Computed values

Task: estimate the PET-OMat-S (machine-learned potential) result for L12 MnZn3 (remark: not the ground state; without LO-TO splitting).
Answer: highest optical phonon frequency at Γ 253 1/cm

Task: estimate the PET-OMat-S (machine-learned potential) result for AlBNAs [Cm] (remark: doubtful: it includes the strain energy of another functional's geometry).
Answer: ΔE_f -0.3 eV per atom

Task: estimate the GGA-PBEsol result for In3PAsSb [P3m1].
Answer: incompressibility 53 GPa

Q: What does HSE06 hybrid DFT give for BeBi3PS4 [P-43m]?
A: The calculated band gap is 1.1 eV.

Task: estimate the GGA-PBEsol result for WPb2 [P6222].
Answer: incompressibility 109 GPa

Task: estimate the r2SCAN meta-GGA result for InGa3Sb4 [P-4m2] (P-4m2 order).
Answer: calculated band gap 0.2 eV
Experimentally, Ga0.75In0.25Sb (alloy, F-43m) has a band gap of 0.5 eV (polycrystal, 300 K, electrical and optical).

Task: estimate the MACE-MPA-0 (machine-learned potential) result for Ni3Sn2Bi2 [Cm].
Answer: V/N 20 Å³/atom

Q: What does rev-vdW-DF2 give for MoPF [P-6m2]?
A: The V/N is 15 Å³/atom.

Task: estimate the GGA-PBE result for Al4Ta3C6 [R-3m].
Answer: electronic density of states near the Fermi level (within about 0.4 eV) 0.206 states/eV per atom

Task: estimate the SevenNet-0 (machine-learned potential) result for Cd2SeTe [P-4m2].
Answer: G_Hill 9.79 GPa, E_VRH 26.96 GPa, structural energy difference relative to the P3m1 form -5.53 meV atom⁻¹, Hill-averaged Poisson ratio 0.377, longitudinal sound speed in the polycrystalline material 3.023 km s⁻¹ and polycrystalline shear wave velocity 1.344 km s⁻¹

Task: estimate the DFT-LDA result for MgZnO2 [P-4m2] (+3.6% shear strain between [100] and [001]) (remark: without LO-TO splitting).
Answer: highest optical phonon frequency at Γ 561 1/cm

Task: estimate the SevenNet-0 (machine-learned potential) result for MoNbCrN3 [Imm2].
Answer: G_Hill 52.31 GPa, E_VRH 147.0 GPa, Hill-averaged Poisson ratio 0.405, longitudinal sound speed in the polycrystalline material 6.558 km s⁻¹, polycrystalline shear wave velocity 2.619 km s⁻¹ and Debye temperature Θ_D from the average sound velocity 406.4 K

Task: estimate the PET-OMAD-S (machine-learned potential) result for L10 PtPd [P4/mmm].
Answer: V/N 15 Å³/atom

Q: What does r2SCAN meta-GGA give for 4H-Ge (-2% biaxial strain in the (0001) plane)?
A: The calculated min. direct gap is 0.485 eV.

Q: What does r2SCAN meta-GGA give for TiVC2 [R-3m]?
A: The ΔE_f is -0.8 eV per atom.

Task: estimate the SevenNet-0 (machine-learned potential) result for LiGaSn2O6 [R3].
Answer: ΔE_f -1.8 eV per atom

Q: What does PBE+D3(BJ) give for WSeTe [P63mc] (+2% uniaxial strain along [11-20], other dimensions held) (remark: without LO-TO splitting)?
A: The highest optical phonon frequency at Γ is 277 1/cm.

Q: What does WC give for Au5Sb [R32]?
A: The electronic density of states near the Fermi level (within about 0.2 eV) is 0.284 states/eV per atom.

Task: estimate the r2SCAN meta-GGA result for TaMoC2 [P4/mmm].
Answer: V/N 11 Å³/atom

Q: What does GGA-PBEsol give for Ru2RhCo [Pmm2] (+2% biaxial strain in the (001) plane)?
A: The V/N is 13 Å³/atom.

Q: What does GGA-PBE give for 6R-CaGe2 [R-3m]?
A: The G_Hill is 31.84 GPa, the E_VRH is 78.71 GPa, the elastic stiffness c11 is 95.55 GPa, the elastic stiffness c12 is 31.61 GPa, the elastic stiffness c13 is 29.67 GPa and the elastic stiffness c33 is 76.87 GPa.

Task: estimate the HSE06 hybrid DFT result for BaSr2Ti3O9 [P-3m1].
Answer: calculated min. direct gap 3.515 eV

Task: estimate the GGA-PBE result for SnWO5 [I4mm] (at 6 GPa).
Answer: V/N 18 Å³/atom

Task: estimate the GGA-PBEsol result for NiAgCu4 [Pm].
Answer: V/N 12 Å³/atom